Calculated properties

Compound	Symmetry	System	Functional	Remark	Result
Cd1 O3 Zn2	Cm	shear strain of +1.5% between the [100] and [010] directions	PBE0@PBE	-	theoretical minimum vertical band gap 2.519 eV
N2 Ti1 Zr1	P4/mmm	uniaxial strain ε = -1.5% along [001]	LDA	-	near-Fermi-level density of states (DOS, window half-width ≈ 0.2 eV) 0.390 states/eV per atom; Fermi velocity averaged over the Fermi surface 7.758 10⁵ m/s
Au1 Li2 Sn1	F-43m	at 5 GPa	r2SCAN+SOC	without LO-TO splitting	highest-frequency Γ mode without LO–TO splitting 373 1/cm
SnPbTe2	-	sheet	GGA-PBEsol	doubtful	electron affinity χ 3.52 eV
In2GaAlS6	P-6m2	-	SevenNet-0 (machine-learned potential)	-	lowest optical phonon frequency at Γ (imaginary shown as negative) -66.02 1/cm
O9 Sr3 Ti2 Zr1	P-3m1	shear strain of +0.75% between the [11-20] and [0001] directions	optB88-vdW	-	conduction-band effective mass 0.62 m_e
Ga1 In1 Se2	P4/mmm	-	PBEsol+D3(BJ)	-	elastic tensor component C<sub>33</sub> 123.0 GPa; elastic tensor component C<sub>44</sub> 16.76 GPa; Poisson's ratio (Voigt–Reuss–Hill average) 0.346; longitudinal sound velocity v<sub>l</sub> (polycrystalline) 3.942 km/s; transverse wave speed c<sub>T</sub> in a polycrystalline solid 1.914 km/s; Debye temperature Θ<sub>D</sub> from the average sound velocity 230.1 K
gold monosulfide	F-43m	-	MACE-MPA-0 (machine-learned potential)	-	energy relative to wurtzite -7.16 meV per atom